Simulation summary

When a (100) slab of CsH2I in Pmmn (slab thickness = 10.8 Å) is calculated with DFT (PBEsol), the E_vac − E_CBM is 1.22 eV.
We ran GW (G0W0@PBEsol) on wurtzite beryllium monoxide in P63mc and found that its calculated largest spacing between adjacent energy levels near the Fermi level is 10.26 eV and its calculated highest occupied to lowest unoccupied eigenvalue gap is 10.26 eV. Measurements on it find a band gap of 10.63 eV (wurtzite, 77 K, direct).